DFT results

According to LAK, FeHf3Rh2 (P4/mmm) has a computed band gap of 0.00 eV.
According to DFT-HSE06, Ag4Zn2Al (Cmmm) has a computed band gap of 0.00 eV.
At the mTASK level, BaF2MgS (P4mm) shows a computed band gap of 5.27 eV.
At the DFT-HSE06 level, MoSi4TaTi2 (Pmm2) shows a computed band gap of 0.00 eV.
According to DFT-HSE06, Ba2InZn (Fm-3m) has a computed band gap of 0.00 eV.
At the GW (G0W0@r2SCAN) level, AuBa2P (Fm-3m) shows a computed band gap of 1.13 eV.
According to DFT-PBEsol, CLiTl (F-43m) has a computed band gap of 0.00 eV.
According to DFT-r2SCAN, Al2AsGa2N3 (P3m1) (+1% (0001) biaxial strain) has a computed band gap of 0.00 eV.
At the DFT-HSE06 level, Ag2HgSnTeSe3 (Cm) shows a computed band gap of 0.26 eV.
At the DFT-HSE06 level, Na2Ga2Se3Te (C2) shows a computed band gap of 2.68 eV.
According to M06-2X, Hg2MgSe8Zn5 (P3m1) has a computed band gap of 3.74 eV.
According to r2SCAN+SOC, EuNaS2 (R-3m) has a computed band gap of 0.00 eV.